DFT results

Crystal & Space group & Case & Theory & Remark & Result \\
\hline
CaCoGa₄ & No. 51 & - & SG4 & - & mean density of states in a window of roughly ±0.4 eV centred on EF 0.348 states/eV per atom \\
AuCu₃In & No. 15 & point defect Ag_In, 1 in 6 & GGA-PBEsol & - & energy of substitution 0.38 eV \\
Ta₅CN₄ & No. 187 & point defect V_Ta[0] (site 1 of 3), 40-atom cell & HSE & - & mean density of states in a window of roughly ±0.4 eV centred on EF 0.177 states/eV per atom \\
LuHCl & R-3m & - & PET-MAD-S 1.6 (machine-learned potential) & doubtful: it includes the strain energy of another functional's geometry & enthalpy of formation -1.49 eV/atom \\
LiO & No. 62 & (001) facet, 12.3 Å film & HISS & - & E_vac − E_VBM 5.69 eV \\
Nb₂AuC & No. 160 & (11-20) facet, 4.7 Å film & GGA-PBEsol & - & surface energy γ 2.45 J/m^2 \\
W₃P₂N & No. 155 & - & GGA-PBEsol & - & compression modulus 284 GPa \\
Ga₂Al₂PAs₃ & No. 25 & point defect Hᵢ[0], 32-atom cell, from the pure elements & SevenNet-0 (machine-learned potential) & - & defect formation energy 0.74 eV \\
Co₄PtNi₂ & No. 160 & - & EAM (force field) & - & compression modulus 177 GPa \\
Sr₂PdAg & No. 123 & - & GGA-PBEsol & without LO-TO splitting & maximum zone-center phonon frequency (no LO-TO splitting) 144 1/cm \\
SnGe₄Si & No. 8 & (010) facet, 4.1 Å film, hydrogen-capped & GAM & doubtful: it includes the strain energy of another functional's geometry & γ (relative to bulk and molecular H₂) 0.246 J/m^2 \\
La₃NiInSbS₆ & No. 1 & close pair & r2SCAN+rVV10 & not the ground state & total magnetization of the cell 4 μ_B; maximum site-projected spin moment 1.404 μ_B \\
Hf₂PtSe₃Te₃ & - & point defect V_Te[0] (site 1 of 3) in a sheet, 27-atom cell, from the pure elements & r2SCAN+SOC & doubtful: it includes the strain energy of another functional's geometry & defect formation energy 1.12 eV \\
NbW2 & P-3m1 & (0001) surface, 11.0 Å film & r2SCAN+SOC & - & surface energy γ 3.19 J/m^2 \\
MnCo₂Ge & No. 225 & point defect Ga_Mn, 1 in 8 & GGA-PBEsol & - & energy of substitution 0.12 eV \\
RbBeCl₃ & No. 36 & point defect Hᵢ[0], 30-atom cell & r²SCAN & - & total magnetization of the cell 1 μ_B; maximum site-projected spin moment 0.345 μ_B \\
Hf₅Si₃ & No. 193 & point defect Al_Hf (8-fold site), 1 in 20 & PET-OMat-S (machine-learned potential) & - & energy of substitution 0.93 eV \\
Ti₅Al & No. 65 & - & vdW-DF2 & - & enthalpy of formation -0.16 eV/atom \\
Fe₂CoPt₂Ni₃ & No. 99 & - & r²SCAN & - & lattice constant a 3.718 Å; unit cell dimension c 7.129 Å \\
Sr₂Zr₂Sb₂OF₂ & No. 139 & - & GGA-PBEsol & - & wavenumber of the lowest-lying optical phonon at the Brillouin zone centre (negative if imaginary) 66.01 1/cm \\
Cd₃Zn₂Se₂Te₃ & No. 160 & (11-20) facet, 4.4 Å film & r²SCAN & - & electron affinity χ 3.34 eV \\
Ba2MgCd & P4/mmm & - & r²SCAN & - & mean density of states in a window of roughly ±0.4 eV centred on EF 0.878 states/eV per atom; polycrystalline shear modulus in the Voigt-Reuss-Hill approximation 12.03 GPa; polycrystalline Young's modulus (Hill) 29.72 GPa; highest Gamma-point phonon wavenumber of the calculated cell 160.8 1/cm; mixing energy relative to BaMg and BaCd in the Pmma structure 7.964 meV per atom; VRH Poisson's ratio 0.235 \\
HfZrAsP & No. 160 & point defect Pᵢ[0], 28-atom cell, from the pure elements & r²SCAN & - & defect formation energy 3.38 eV \\
CsAuSe₂S & No. 15 & - & GGA-PBEsol & - & wavenumber of the lowest-lying optical phonon at the Brillouin zone centre (negative if imaginary) 24.45 1/cm \\